Calculated properties

Within DFT (PBE), tetragonal ZrTiSnSiO8 [I-4m2] (remark: doubtful: the cell and its end members may not have kept one structure) is found to have an energy of mixing from Zr2SnSiO8 and Ti2SnSiO8 in the I-4m2 structure of 34.92 meV/atom.